DFT results

Within DD-RSH-CAM, the Cu interstitial in ordered AlSb0.75As0.25 (space group P-43m) (ordered alloy) (remark: this charge state isn't settled) is found to have a d_min(Cu–Al), q = +1 of 2.62 Å and a d_min(Cu–Al), q = 0 of 2.74 Å.